formula & symmetry & case & experimental value & theory & remark & work function [eV] \\
\hline
BaRhTeO$_6$ & - & (11$\bar{2}$0)-cut slab, approximately 8 Å thick, indexed in the ordered unit cell, with S on the outermost O sites & - & HISS & doubtful: this k-mesh is coarse for a metal & 6.05 \\
rutile VO2 & P42/mnm & (100) surface, 6.8 Å film & VO2 (P21/c): work function = 4.81 eV & PBEsol+U & - & 6.14 \\
indium selenide InSe & - & (001)-cut slab, ~9 Å thick & - & DFT-PBEsol & doubtful & 4.31 \\
Sc-Co-Pd compound Sc$_5$Co$_4$Pd & P4/mmm, No. 123 & (101) facet, 9.1 Å thick & - & DFT-r2SCAN & - & 3.56 \\